First-principles data

formula  symmetry  method  computed E$_{g}$ (direct) [eV]  computed band-gap energy (incl. SOC) [eV]
SnGe2Br6  P-3m1  r2SCAN+rVV10  2.12  2.06